[PET-OMAD-S (machine-learned potential)] ordered GaTe₀.₅S₀.₅, ultrathin sheet: ω_max(Γ) of the simulation cell = 305.4 cm-1